First-principles data

La3Mg3PdAu2 (No. 189) by r2SCAN → average QTAIM atomic volume of La 24.7 Å³, average QTAIM atomic volume of Mg 9.9 Å³, average QTAIM atomic volume of Pd 44.4 Å³, average QTAIM atomic volume of Au 38.6 Å³
C7H7N3O6 (No. 2) by r2SCAN+rVV10 → average QTAIM atomic volume of C 8.0 Å³, average QTAIM atomic volume of H 3.2 Å³, average QTAIM atomic volume of O 16.1 Å³, average QTAIM atomic volume of N 11.9 Å³
CdZnO2 (Pmn21) by r2SCAN → average QTAIM atomic volume of Cd 16.7 Å³, average QTAIM atomic volume of Zn 10.8 Å³, average QTAIM atomic volume of O 13.8 Å³
Ag4ZrS4 (I-42m) by r2SCAN → average QTAIM atomic volume of Ag 22.4 Å³, average QTAIM atomic volume of Zr 13.8 Å³, average QTAIM atomic volume of S 26.3 Å³
SrAuAs2 (No. 63) by r2SCAN → average QTAIM atomic volume of Sr 19.5 Å³, average QTAIM atomic volume of Au 24.4 Å³, average QTAIM atomic volume of As 25.3 Å³
Li4NiSi2O7 (No. 1) by r2SCAN+U → average QTAIM atomic volume of Li 3.0 Å³, average QTAIM atomic volume of Ni 11.1 Å³, average QTAIM atomic volume of Si 2.8 Å³, average QTAIM atomic volume of O 15.7 Å³
CsAg2PS4 (No. 23) by r2SCAN+rVV10 → average QTAIM atomic volume of Cs 33.5 Å³, average QTAIM atomic volume of Ag 23.2 Å³, average QTAIM atomic volume of P 10.6 Å³, average QTAIM atomic volume of S 27.6 Å³
FrCdSbTe3 (No. 11) by r2SCAN+rVV10 → average QTAIM atomic volume of Fr 44.5 Å³, average QTAIM atomic volume of Cd 22.5 Å³, average QTAIM atomic volume of Sb 25.5 Å³, average QTAIM atomic volume of Te 45.4 Å³
TiPt5Zn2 (No. 139) by r2SCAN → average QTAIM atomic volume of Ti 8.9 Å³, average QTAIM atomic volume of Pt 17.6 Å³, average QTAIM atomic volume of Zn 10.2 Å³
LuFe6Ge6 (No. 191) by r2SCAN → average QTAIM atomic volume of Lu 13.6 Å³, average QTAIM atomic volume of Fe 11.6 Å³, average QTAIM atomic volume of Ge 16.6 Å³
SnBiSb (No. 156) by r2SCAN+rVV10 → average QTAIM atomic volume of Sn 27.4 Å³, average QTAIM atomic volume of Bi 31.8 Å³, average QTAIM atomic volume of Sb 31.4 Å³
Dy12C6I17 (No. 15) by r2SCAN+rVV10 → average QTAIM atomic volume of Dy 17.0 Å³, average QTAIM atomic volume of C 15.2 Å³, average QTAIM atomic volume of I 45.1 Å³
ZnGeF4 (No. 15) by r2SCAN+rVV10 → average QTAIM atomic volume of Zn 8.9 Å³, average QTAIM atomic volume of Ge 17.3 Å³, average QTAIM atomic volume of F 13.9 Å³
Ca2AlOsO6 (No. 14) by r2SCAN → average QTAIM atomic volume of Ca 11.0 Å³, average QTAIM atomic volume of Al 3.2 Å³, average QTAIM atomic volume of Os 10.5 Å³, average QTAIM atomic volume of O 12.0 Å³
CrMn3Pd12 (No. 123) by r2SCAN → average QTAIM atomic volume of Cr 10.7 Å³, average QTAIM atomic volume of Mn 10.8 Å³, average QTAIM atomic volume of Pd 16.2 Å³
Y6VBi2 (No. 189) by r2SCAN+rVV10 → average QTAIM atomic volume of Y 21.4 Å³, average QTAIM atomic volume of V 43.0 Å³, average QTAIM atomic volume of Bi 45.1 Å³
VFe5Rh6 (No. 10) by r2SCAN → average QTAIM atomic volume of V 9.6 Å³, average QTAIM atomic volume of Fe 10.4 Å³, average QTAIM atomic volume of Rh 16.6 Å³
BaSr4Ca5 (P4/mmm) by r2SCAN → average QTAIM atomic volume of Ba 45.7 Å³, average QTAIM atomic volume of Sr 36.0 Å³, average QTAIM atomic volume of Ca 63.3 Å³
InBr (I41/amd) by r2SCAN+rVV10 → average QTAIM atomic volume of In 27.3 Å³, average QTAIM atomic volume of Br 35.1 Å³
CaBe2Ge2 (No. 129) by r2SCAN → average QTAIM atomic volume of Ca 13.2 Å³, average QTAIM atomic volume of Be 3.6 Å³, average QTAIM atomic volume of Ge 29.4 Å³
MnNiZn (No. 44) by r2SCAN → average QTAIM atomic volume of Mn 11.6 Å³, average QTAIM atomic volume of Ni 13.4 Å³, average QTAIM atomic volume of Zn 12.9 Å³
Cs3AsCl6 (No. 14) by r2SCAN+rVV10 → average QTAIM atomic volume of Cs 38.9 Å³, average QTAIM atomic volume of As 13.9 Å³, average QTAIM atomic volume of Cl 34.7 Å³
IrCu5 (No. 12) by r2SCAN → average QTAIM atomic volume of Ir 16.6 Å³, average QTAIM atomic volume of Cu 11.1 Å³
CrSnSbO6 (No. 102) by r2SCAN+U → average QTAIM atomic volume of Cr 7.8 Å³, average QTAIM atomic volume of Sn 9.7 Å³, average QTAIM atomic volume of Sb 8.9 Å³, average QTAIM atomic volume of O 12.4 Å³